Computed values

With DFT (PBEsol), we obtain for the (001) TiN surface (10.6 Å film) a density of electronic states g(E) within roughly 0.2 eV on either side of the Fermi level of 0.429 states/eV per atom.
With DFT (PBEsol), we obtain for the (001) C49 TiSi2 surface (5.3 Å film) a density of electronic states g(E) within roughly 0.2 eV on either side of the Fermi level of 0.513 states/eV per atom.
With DFT (LDA), we obtain for GaAl2As3 in Immm a density of electronic states g(E) within roughly 0.2 eV on either side of the Fermi level of 0.482 states/eV per atom.
Calculations on MnFeP2S6 in C2 with rev-vdW-DF2 yield a density of electronic states g(E) within roughly 0.2 eV on either side of the Fermi level of 0.744 states/eV per atom, a spin polarization ratio near the Fermi energy of -2.31 % and a maximum local spin moment of 3.861 Bohr magnetons.
With DFT (PBEsol), we obtain for the (010) orthorhombic ZrGe2 surface in Cmcm (14.9 Å film) a density of electronic states g(E) within roughly 0.2 eV on either side of the Fermi level of 0.324 states/eV per atom.
Calculations on tetragonal TaO2 in I4_1/amd with DFT (PBEsol) yield a density of electronic states g(E) within roughly 0.2 eV on either side of the Fermi level of 0.225 states/eV per atom.
With DFT (PBE), we obtain for the (100) orthorhombic TiPdAlAs surface in Pmn2_1 (9.0 Å film) a density of electronic states g(E) within roughly 0.2 eV on either side of the Fermi level of 0.765 states/eV per atom.
Calculations on the (010) orthorhombic ordered Zr0.5Ti0.5Si surface in Pmc2_1 (15.4 Å film) with DFT (r2SCAN) yield a density of electronic states g(E) within roughly 0.2 eV on either side of the Fermi level of 0.596 states/eV per atom.
With DFT (LDA), we obtain for hexagonal MoN in P6_3/mmc a density of electronic states g(E) within roughly 0.2 eV on either side of the Fermi level of 0.385 states/eV per atom.
Calculations on a (001) film of CoAl (about 12 Å thick (on the ordered crystal's own axes), with Ag for the outermost Al) with DFT (PBEsol) yield a density of electronic states g(E) within roughly 0.2 eV on either side of the Fermi level of 0.939 states/eV per atom, a spin polarization ratio near the Fermi energy of -47.35 % and a maximum local spin moment of 1.351 Bohr magnetons.
Calculations on orthorhombic HfTiN in Cmmm with DFT (PBEsol) yield a density of electronic states g(E) within roughly 0.2 eV on either side of the Fermi level of 0.451 states/eV per atom.
Calculations on the (001) FeB-type TiB surface (4.5 Å film) with revPBE yield a density of electronic states g(E) within roughly 0.2 eV on either side of the Fermi level of 0.992 states/eV per atom.
Calculations on the (010) orthorhombic AgInBi surface in Imm2 (6.3 Å film) with DFT (r2SCAN) yield a density of electronic states g(E) within roughly 0.2 eV on either side of the Fermi level of 0.497 states/eV per atom.
With PBE+D3(BJ), we obtain for TaSnSe4 in P2/m a density of electronic states g(E) within roughly 0.2 eV on either side of the Fermi level of 0.420 states/eV per atom, a modulus of rigidity (Hill average) of 22.54 GPa and a Young's modulus (Voigt–Reuss–Hill average) of 56.00 GPa.
Calculations on the (11-20) rhombohedral ZnAl3C3 surface in R3m (6.8 Å film) with DFT (PBEsol) yield a density of electronic states g(E) within roughly 0.2 eV on either side of the Fermi level of 0.456 states/eV per atom.
Calculations on the (11-20) rhombohedral ZnGePAs surface in R3m (5.9 Å film) with PBE+D3 yield a density of electronic states g(E) within roughly 0.2 eV on either side of the Fermi level of 0.284 states/eV per atom.